| Formula | Theory | Remark | Result |
|---|---|---|---|
| step in which adsorbed Ru(CH$_2$CHCH$_2$)$_2$ and adsorbed H react to give adsorbed Ru(CH$_2$CHCH$_2$) and adsorbed CH$_3$CHCH$_2$ on Ru(0001) | harmonic transition-state theory on optB88-vdW//rev-vdW-DF2 | the same calculation in rev-vdW-DF2 missed its lab check on barriers; the barrier may be far too high, as the path may not begin at the reactant's lowest pose | 200 °C forward rate constant per site at unit coverages, log10(k/s⁻¹) -2.3; 300 °C forward rate constant per site at unit coverages, log10(k/s⁻¹) 0.6; 400 °C forward rate constant per site at unit coverages, log10(k/s⁻¹) 2.6; common logarithm of the rate constant of the back reaction in s⁻¹ per site, at 300 °C and unit coverages 1.3 |
| reaction Ta(N(CH3)2)(NH)* → Ta(N(CH3)2)* + NH* on N-terminated ε-TaN(10-11) | harmonic transition-state theory on RPBE//rev-vdW-DF2 | the saddle has no imaginary mode on a rigid slab | base-10 logarithm of the forward reaction rate constant in s⁻¹ at 200 °C 9.1; base-10 logarithm of the forward reaction rate constant in s⁻¹ at 300 °C 9.9; base-10 logarithm of the forward reaction rate constant in s⁻¹ at 400 °C 10.5; common logarithm of the rate constant of the back reaction in s⁻¹ per site, at 300 °C and unit coverages 7.2 |
| step in which adsorbed N$_2$H$_4$ and adsorbed Cl react to give adsorbed NH$_2$NH and adsorbed HCl on Mo(110) | harmonic transition-state theory on rev-vdW-DF2 | this method missed its lab check on barriers; only an estimate, as no saddle converged | 200 °C forward rate constant per site at unit coverages, log10(k/s⁻¹) -6.2; 300 °C forward rate constant per site at unit coverages, log10(k/s⁻¹) -2.6; 400 °C forward rate constant per site at unit coverages, log10(k/s⁻¹) -0.1; common logarithm of the rate constant of the back reaction in s⁻¹ per site, at 300 °C and unit coverages 5.8 |
| decomposition of adsorbed Mo(OH) to adsorbed MoO and adsorbed H on the silicon-terminated (10-11) face of hexagonal MoSi$_2$ | harmonic transition-state theory on optB88-vdW//rev-vdW-DF2 | the same calculation in rev-vdW-DF2 missed its lab check on barriers | base-10 logarithm of the forward reaction rate constant in s⁻¹ at 200 °C 3.7; base-10 logarithm of the forward reaction rate constant in s⁻¹ at 300 °C 5.2; base-10 logarithm of the forward reaction rate constant in s⁻¹ at 400 °C 6.2; common logarithm of the rate constant of the back reaction in s⁻¹ per site, at 300 °C and unit coverages 1.0 |